crystal	space group	system	functional	remark	result
SnGeSe4	Pc	neutral Se-on-Sn antisite, 36-atom cell	HSE06	-	mean outward NN displacement Δr around the defect -0.095 Å; largest atomic shift in the host crystal 0.538 Å
Mg$_{12}$PdIn$_3$	P4/mmm	neutral interstitial B atom, 32-atom host supercell, chemical potentials taken from the elemental phases	SevenNet-l3i5 (machine-learned potential)	-	defect formation enthalpy ΔH$_f$ 0.81 eV
Ir$_3$PtAl$_4$	P4/mmm	neutral interstitial H atom, 32-atom host supercell, chemical potentials taken from the elemental phases	optB88-vdW	doubtful: it includes the strain energy of another functional's geometry	defect formation enthalpy ΔH$_f$ 1.55 eV
Mn$_3$Fe$_4$(001)	I4/mmm	slab thickness = 9.8 Å	PBEsol+DMFT	-	largest lasting magnetic moment of any d shell in the paramagnetic regime 3.907 Bohr magnetons; max. instantaneous d moment 3.997 Bohr magnetons
CaLa$_5$Au$_6$	Immm	-	MS1	-	DOS near E$_F$ (about ±0.4 eV) 0.720 states/eV per atom
ordered In$_{0.5}$Al$_{0.5}$Se(010)	P$\bar{1}$	slab thickness = 5.0 Å	PBEsol	-	γ$_{surf}$ 0.16 J m-2
In$_6$GaAs$_2$Sb$_5$	Cm	neutral Sb vacancy (site 5 of 5), 42-atom host supercell, chemical potentials taken from the elemental phases	PBEsol	doubtful	defect formation enthalpy ΔH$_f$ 1.84 eV
ZrWO$_4$	I4$_1$/amd	Ta on the Zr site, substitution level 1/4	r2SCAN	-	unit-cell parameter a 4.955 Å; unit-cell parameter c 10.08 Å; average bond length at the dopant site (8 nearest neighbors) 2.124 Å; relative change in volume per atom -0.847 %